Computed values

Calculations on Sc3AlC3 (Pnma) with r2SCAN + SOC yield a magnitude of the valence-band spin splitting of 0.00 meV, a k-linear spin-splitting coefficient of the valence band of 0.00 eV Å, a spin-orbit-induced spin splitting in the conduction band of 0.00 meV and a spin-splitting strength α in the conduction band of 0.00 eV Å.